Calculated properties

We ran optB88-vdW on cadmium incorporated on the manganese sublattice in monoclinic AuMnSe4 (space group #10) (25% Cd-doped) and found that its density of states within about 0.4 eV of the Fermi level is 0.421 states/eV per atom, its spin polarisation near the Fermi level is -33.82 %, its net spin moment of the cell is 6.566 μB and its largest spin moment on one atom is 2.319 μB.

When La6Mn2InGaS14 (space group P3) is calculated with DFT-PBEsol (remark: not the ground state), the longitudinal speed of sound in a polycrystal is 4.352 km/s, the transverse speed of sound in a polycrystal is 2.347 km/s and the elastic Debye temperature is 276.6 K.

When a (010) slab of calcium magnesium dioxide (CaMgO2) (approx. thickness 9 Å, Cd instead of the outermost Mg) is calculated with HSEsol, the electron affinity is 1.38 eV.

We ran M06-SX on tetragonal Zr3HfO8 (space group #121) and found that its energy of mixing from HfO2 and ZrO2 in the P42/nmc structure is 0.580 meV/atom.